Calculated properties

When tetragonal Sr2ScHO3 in #129 is calculated with r2SCAN+SOC, the spin splitting ΔEVB is 0.00 meV, the k-linear spin-splitting coefficient of the valence band is 0.00 eV Å, the conduction-band spin splitting Δc is 0.00 meV and the conduction-band spin-splitting constant α is 0.00 eV Å.